| Compound | Case | Theory | Remark | Segregation energy from the same sort of site in bulk NiAl (negative if bound) at the most stable site [eV] |
|---|---|---|---|---|
| Al-site Ta in the Σ5 (310)/[001] symmetric tilt GB of NiAl with the CsCl structure | GB solute coverage = 1.29 atoms nm⁻² | r²SCAN | not checked against measurements | -0.52 |